- bare Ta(110), ordered monolayer of the phosphonic acid C12H27O3P (R-PO(OH)2 → RPO3H* + ½ H2, R = dodecyl), 4.35 molecules per nm², 1 per cell: rev-vdW-DF2 (remark: not checked against measurements) reaction energy per molecule (from the uncoated surface and the gas, negative if favourable) -3.96 eV, reaction energy per area (from the uncoated surface and the gas, negative if favourable) -17.2 eV/nm², work function of the uncoated surface 5.04 eV
- gas-phase dissociative ionization e⁻ + Si(iBu)Cl3 → SiCl3 + iBu⁺ (rearranged) + 2 e⁻: ωB97M-V//ωB97X-D3(BJ) (remark: not checked against measurements) thermochemical threshold energy at 0 K 10.32 eV
- amorphous InGaO_x (In/Ga = 3/1), In atom (bonded to 5 O and 1 H; to 6 O without the defect; 1.97 Å from the defect) at an O vacancy holding one H (charge -1; as H on metal; the missing O was bonded to 2 In and 2 Ga; nearest metals Ga at 2.0 Å, In at 2.2 Å, In at 2.4 Å, Ga at 2.5 Å and Ga at 3.3 Å): r²SCAN (remark: such values missed their lab check, which had only other elements; a learned potential made the glass; it may ionize in a larger cell; metals trap two of the electrons, and in HSE06 such forms are almost never as stable as charge +1; includes a lasting rearrangement of the glass) quadrupole coupling C_Q of ¹¹⁵In -158 MHz, field-gradient asymmetry η 0.59
- SiC (F-43m), recoiling C atom, bonded to 4 Si, 184-atom cell at 0 K, kicked about 3° off [-1-1-1], 3° from pointing at a bonded neighbour, on a line that passes 0.1 Å from the Si atom 1.9 Å ahead, one trajectory after a recoil of 46.9 eV: HSE06 on r²SCAN geometries (remark: not checked against measurements) energy stored in the relaxed damage 14.75 eV
- diamond (C), Si at an interstitial site (Siᵢ), defect charge -1, spin moment 1 μB, 1×10²⁰ defects per cm³, phonon-electron scattering not included: HSE06 (partly with r²SCAN force constants) + T-matrix and Boltzmann transport (remark: the same calculation in r2SCAN missed its lab check on dopants that give free carriers; leaves out scattering by the defect's spin or reorientation; from a small supercell, whose images affect the defect strongly) reduction of the lattice thermal conductivity at 300 K 77 %, added thermal resistivity at 300 K 1.3 m K/kW
- amorphous InGaZnO_x (In/Ga/Zn molar ratio 3/1/2), O atom (bonded to 1 In, 1 Ga and 1 Zn; to 2 In, 1 Ga and 1 Zn without the defect; 3.10 Å from the defect) at an O vacancy holding two H (charge 0; as two H on metals; the missing O was bonded to 1 In, 1 Ga and 2 Zn; nearest metals Zn at 1.9 Å, Ga at 1.9 Å, Zn at 2.2 Å, In at 2.8 Å and Ga at 3.4 Å): r²SCAN (remark: such values missed their lab check; a learned potential made the glass) quadrupole coupling C_Q of ¹⁷O 3.98 MHz, field-gradient asymmetry η 0.80
- O vacancy in a sandwich of monoclinic HfO₂(001) between TaN(001) electrodes, site coordinated to 2 Hf and 1 Ta, 1.9 Å from the electrode's surface plane at interface 2, 7.5×10¹³ cm⁻²: GGA-PBEsol (remark: one site in one model; includes another atom's leaving its site; only its sign was checked against measurements) shift of the electron barrier (positive if the effective work function rises) -0.05 eV
- α-cristobalite SiO2(101) with 4.9 single silanols per nm², reaction O-H* + O-BCl2* → (O)2BCl* + HCl (later ligand exchange; following O-H* + BCl3 → O-BCl2* + HCl; the grafted B is bonded to one O of the surface), 1.63 nm² cell: ωB97M-V//r²SCAN+rVV10 with a CCSD(T) cluster correction (remark: r2SCAN+rVV10 missed its lab check on barriers) activation barrier 0.92 eV, reverse barrier (from the adsorbed products) 0.82 eV
- oxygen vacancy (V_O) close to the interface between amorphous Al₂O₃ and amorphous InGa₃Zn₂O₈, interface 1, depth 5.0 Å into a-InGa₃Zn₂O₈, CN(Ga) = 2, CN(Zn) = 2: HSE (remark: one site in one model; one charge is only metastable; the glass itself may hold the carrier; includes a wider rearrangement of the stack; not converged with the cell's size; a lower structure may be missing; this method missed its lab check; includes rebonding) vertical level above valence band of amorphous InGa3Zn2O8 (charge +1 to +2) 0.60 eV, relaxation energy after the vertical transition (charge +1 to +2) 2.42 eV, mass-weighted displacement ΔQ between the charge states (+2/+1) 11.9 amu^½ Å
- Li atom inserted into amorphous Zr₂Al₂O₇, charge state q = 0, lowest-energy site per supercell, averaged over supercells: DD-PBE0 on r²SCAN geometries (remark: not checked against measurements; a learned potential made the glass; charge or spin leaves the guest in some cells) solution energy (against a free Li atom) -2.18 eV
- thermal-mode ALD Rh on Rh(111) (precursor: Rh(CH₂CHCH₂)₃, co-reactant: (CH₃)₃CNH₂), doses: 10 Pa for 2 s then 100 Pa for 10 s, with 5 s purges: a mean-field microkinetic model on r²SCAN+rVV10//rev-vdW-DF2 (worse than guessing on published processes) (remark: this model missed its lab check; the model has no sink for the precursor's carbon, so any that stays limits growth; the slab's lower magnetic state isn't used; no growth of Rh, with solid C favoured; that may be false, as this functional puts deposition too far uphill; not yet steady) net Rh growth per cycle (400 °C) 0.010 atoms/nm²
- gas-phase reaction Bi(iPr)3 → BiH(iPr)2 + propene: PBE0-D3(BJ) (remark: not checked against measurements) reaction enthalpy at 298 K 100.4 kJ/mol, reaction entropy at 298 K and 1 bar 182 J/(mol K)
- gas-phase dissociative electron attachment e⁻ + GeMe3(SiH3) → GeMe3 + SiH3⁻: B2GP-PLYP-D3(BJ)//ωB97X-D3(BJ) (remark: not checked against measurements) thermochemical threshold energy at 0 K 1.91 eV
- ZrO₂(1̄11) (monoclinic, clean surface), Hf atom (in Cl2Hf; bonded to 2 Cl, and to 3 O of the surface) of the adsorbed product of the step HfCl3* → HfCl2* + Cl* (earlier: HfCl4 dissociates at its bond to Cl), 0.75 nm⁻² coverage: PBEsol ΔSCF on r²SCAN+rVV10 geometries (remark: not checked against measurements; the product may have lower forms; less sure for a transition metal in a compound) core-level Hf 4f7/2 binding-energy shift (relative to Hf bonded to 4 Cl in gaseous HfCl4) -2.31 eV
- unsaturated bond on a Si atom bonded to three O atoms, close to the interface of SiO₂ on Si₀.₇₅Ge₀.₂₅(001) strained to match Si, 3.6 Å into the amorphous SiO2 from interface 2, total charge 0, reaction: Si-F + H2O → Si-OH + HF: r²SCAN+rVV10 (remark: one path at one site in one model; the products have a lower arrangement; not checked against measurements) energy of the final state relative to the neutral passivated site alone and H2O in the gas 0.16 eV
- amorphous GaZnO_x (Ga/Zn = 5/1), Ga atom (neighbours O at 1.76, 1.84 and 1.86 Å; H at 1.62 Å; nearest metal Ga at 2.95 Å; 1.62 Å from the defect) at an O vacancy holding one H (charge +1; as H on metal; the missing O was bonded to 3 Ga; nearest metals Ga at 1.7 Å, Ga at 1.8 Å, Ga at 2.2 Å, Ga at 3.5 Å and Ga at 3.5 Å): HSE06 on r²SCAN geometries (remark: such values missed their lab check; a learned potential made the glass) quadrupole coupling C_Q of ⁷¹Ga -27.5 MHz, field-gradient asymmetry η 0.35